InLa$_{2}$ (space group I4/mmm, No. 139) by DFT-PBEsol => resistivity times mean free path, ρλ (in the basal plane) 9.895 10⁻¹⁶ Ω m², resistivity times mean free path, ρλ (along c) 14.80 10⁻¹⁶ Ω m²
Au2Cu (space group I4/mmm) by DFT (r2SCAN) => resistivity times mean free path, ρλ (in the basal plane) 8.340 10⁻¹⁶ Ω m², resistivity times mean free path, ρλ (along c) 9.466 10⁻¹⁶ Ω m²
VZn$_{2}$Ga (space group P4/mmm, No. 123) by DFT (r2SCAN) => resistivity times mean free path, ρλ (in the basal plane) 17.27 10⁻¹⁶ Ω m², resistivity times mean free path, ρλ (along c) 17.74 10⁻¹⁶ Ω m²
MoCu$_{3}$ (space group P4/mmm, No. 123), on the lattice of TaCu3 by DFT-PBEsol => resistivity times mean free path, ρλ (in the basal plane) 6.444 10⁻¹⁶ Ω m², resistivity times mean free path, ρλ (along c) 12.19 10⁻¹⁶ Ω m²
TiPt2 (space group I4/mmm), on the lattice of HfPt2 by DFT (r2SCAN) => resistivity times mean free path, ρλ (in the basal plane) 12.62 10⁻¹⁶ Ω m², resistivity times mean free path, ρλ (along c) 17.95 10⁻¹⁶ Ω m²
CdAg (space group P4/nmm, No. 129), on the lattice of AuAg by DFT-PBEsol => resistivity times mean free path, ρλ (in the basal plane) 8.330 10⁻¹⁶ Ω m², resistivity times mean free path, ρλ (along c) 9.304 10⁻¹⁶ Ω m²
LaTiN$_{2}$ (space group P4/mmm, No. 123) by DFT-PBEsol => resistivity times mean free path, ρλ (in the basal plane) 27.18 10⁻¹⁶ Ω m², resistivity times mean free path, ρλ (along c) 12.38 10⁻¹⁶ Ω m²
SrCoGa (space group P4/nmm) by DFT-PBEsol => resistivity times mean free path, ρλ (in the basal plane) 55.94 10⁻¹⁶ Ω m², resistivity times mean free path, ρλ (along c) 32.36 10⁻¹⁶ Ω m², Poisson's ratio (Hill average) 0.203, longitudinal speed of sound in a polycrystal 3.556 km/s, transverse speed of sound in a polycrystal 2.171 km/s, elastic Debye temperature 254.6 K
AgLa$_{2}$Y (space group P4mm, No. 99) by DFT (r2SCAN) => resistivity times mean free path, ρλ (in the basal plane) 11.12 10⁻¹⁶ Ω m², resistivity times mean free path, ρλ (along c) 16.23 10⁻¹⁶ Ω m²
PtAu (space group P-3m1) by DFT (r2SCAN) => resistivity times mean free path, ρλ (in the basal plane) 6.695 10⁻¹⁶ Ω m², resistivity times mean free path, ρλ (along c) 11.49 10⁻¹⁶ Ω m²
AuSn$_{2}$In (space group P4/mmm, No. 123) by DFT-PBEsol => resistivity times mean free path, ρλ (in the basal plane) 8.663 10⁻¹⁶ Ω m², resistivity times mean free path, ρλ (along c) 8.730 10⁻¹⁶ Ω m², Poisson's ratio (Hill average) 0.449, longitudinal speed of sound in a polycrystal 2.834 km/s, transverse speed of sound in a polycrystal 0.861 km/s, elastic Debye temperature 102.3 K
CaNiZn$_{4}$ (space group P$\bar{6}$m2, No. 187) by DFT-PBEsol => resistivity times mean free path, ρλ (in the basal plane) 13.91 10⁻¹⁶ Ω m², resistivity times mean free path, ρλ (along c) 8.404 10⁻¹⁶ Ω m², Poisson's ratio (Hill average) 0.293, longitudinal speed of sound in a polycrystal 4.741 km/s, transverse speed of sound in a polycrystal 2.564 km/s, elastic Debye temperature 338.9 K
MoNiGa (space group I4mm, No. 107), on the lattice of TaNiGa by optPBE-vdW => resistivity times mean free path, ρλ (in the basal plane) 8.941 10⁻¹⁶ Ω m², resistivity times mean free path, ρλ (along c) 15.15 10⁻¹⁶ Ω m²
YTiRuAg (space group P4mm, No. 99), on the lattice of YScRuAg by DFT-PBEsol => resistivity times mean free path, ρλ (in the basal plane) 12.02 10⁻¹⁶ Ω m², resistivity times mean free path, ρλ (along c) 13.94 10⁻¹⁶ Ω m²
L11-ordered AuCu by DFT (r2SCAN) => resistivity times mean free path, ρλ (in the basal plane) 7.872 10⁻¹⁶ Ω m², resistivity times mean free path, ρλ (along c) 8.422 10⁻¹⁶ Ω m²
PdRh3 (space group P-6m2) by DFT (r2SCAN) => resistivity times mean free path, ρλ (in the basal plane) 4.663 10⁻¹⁶ Ω m², resistivity times mean free path, ρλ (along c) 4.557 10⁻¹⁶ Ω m²
Mg$_{2}$PtAg (space group P4/mmm, No. 123) by DFT-PBEsol => resistivity times mean free path, ρλ (in the basal plane) 9.608 10⁻¹⁶ Ω m², resistivity times mean free path, ρλ (along c) 9.913 10⁻¹⁶ Ω m², Poisson's ratio (Hill average) 0.363, longitudinal speed of sound in a polycrystal 3.989 km/s, transverse speed of sound in a polycrystal 1.852 km/s, elastic Debye temperature 244.6 K
Ag$_{2}$CuSi (space group P4/mmm, No. 123) by DFT-PBEsol => resistivity times mean free path, ρλ (in the basal plane) 8.383 10⁻¹⁶ Ω m², resistivity times mean free path, ρλ (along c) 10.40 10⁻¹⁶ Ω m²
Zn2RhCu (space group P4mm) by DFT (r2SCAN) => resistivity times mean free path, ρλ (in the basal plane) 10.63 10⁻¹⁶ Ω m², resistivity times mean free path, ρλ (along c) 11.19 10⁻¹⁶ Ω m²
fcc gold, +1.5% uniaxial strain along [111] by DFT (r2SCAN) => resistivity times mean free path, ρλ (in the basal plane) 8.460 10⁻¹⁶ Ω m², resistivity times mean free path, ρλ (along c) 8.553 10⁻¹⁶ Ω m²
LaPd$_{2}$Au (space group R$\bar{3}$m, No. 166) by DFT (r2SCAN) => resistivity times mean free path, ρλ (in the basal plane) 12.03 10⁻¹⁶ Ω m², resistivity times mean free path, ρλ (along c) 28.50 10⁻¹⁶ Ω m²
Sc2SbTe (space group P-6m2), on the lattice of Sc2SbSe by DFT-PBEsol => resistivity times mean free path, ρλ (in the basal plane) 19.78 10⁻¹⁶ Ω m², resistivity times mean free path, ρλ (along c) 17.46 10⁻¹⁶ Ω m²
TaNb$_{2}$Pt$_{3}$ (space group P4/mmm, No. 123) by DFT-PBEsol => resistivity times mean free path, ρλ (in the basal plane) 7.955 10⁻¹⁶ Ω m², resistivity times mean free path, ρλ (along c) 9.234 10⁻¹⁶ Ω m², Poisson's ratio (Hill average) 0.290, longitudinal speed of sound in a polycrystal 5.098 km/s, transverse speed of sound in a polycrystal 2.771 km/s, elastic Debye temperature 366.3 K
HfZrCu (space group I4mm, No. 107) by DFT (r2SCAN) => resistivity times mean free path, ρλ (in the basal plane) 15.23 10⁻¹⁶ Ω m², resistivity times mean free path, ρλ (along c) 28.88 10⁻¹⁶ Ω m²
La$_{2}$SbSe (space group P4/mmm, No. 123) by optPBE-vdW => resistivity times mean free path, ρλ (in the basal plane) 22.91 10⁻¹⁶ Ω m², resistivity times mean free path, ρλ (along c) 21.89 10⁻¹⁶ Ω m²
fluorite-type PtGa$_{2}$, +2% uniaxial strain along [001] by MS-B86bl => resistivity times mean free path, ρλ (in the basal plane) 8.391 10⁻¹⁶ Ω m², resistivity times mean free path, ρλ (along c) 7.567 10⁻¹⁶ Ω m²
LaTaAs$_{2}$ (space group R$\bar{3}$m, No. 166) by DFT (r2SCAN) => resistivity times mean free path, ρλ (in the basal plane) 21.28 10⁻¹⁶ Ω m², resistivity times mean free path, ρλ (along c) 31.93 10⁻¹⁶ Ω m²
YAgZnAl2 (space group I4mm) by DFT-PBEsol => resistivity times mean free path, ρλ (in the basal plane) 12.72 10⁻¹⁶ Ω m², resistivity times mean free path, ρλ (along c) 13.73 10⁻¹⁶ Ω m², Poisson's ratio (Hill average) 0.298, longitudinal speed of sound in a polycrystal 5.137 km/s, transverse speed of sound in a polycrystal 2.755 km/s, elastic Debye temperature 344.9 K
LaPdGaZn (space group R3m, No. 160) by DFT (r2SCAN) => resistivity times mean free path, ρλ (in the basal plane) 10.23 10⁻¹⁶ Ω m², resistivity times mean free path, ρλ (along c) 20.32 10⁻¹⁶ Ω m²
NiAgCu$_{2}$ (space group I$\bar{4}$m2, No. 119) by DFT (r2SCAN) => resistivity times mean free path, ρλ (in the basal plane) 8.929 10⁻¹⁶ Ω m², resistivity times mean free path, ρλ (along c) 8.021 10⁻¹⁶ Ω m²
SrCuAg (space group P-6m2) by DFT-PBEsol => resistivity times mean free path, ρλ (in the basal plane) 13.24 10⁻¹⁶ Ω m², resistivity times mean free path, ρλ (along c) 22.09 10⁻¹⁶ Ω m², Poisson's ratio (Hill average) 0.315, longitudinal speed of sound in a polycrystal 3.522 km/s, transverse speed of sound in a polycrystal 1.832 km/s, elastic Debye temperature 213.1 K
Pt2Si (space group I4/mmm) by DFT (r2SCAN) => resistivity times mean free path, ρλ (in the basal plane) 17.06 10⁻¹⁶ Ω m², resistivity times mean free path, ρλ (along c) 6.241 10⁻¹⁶ Ω m²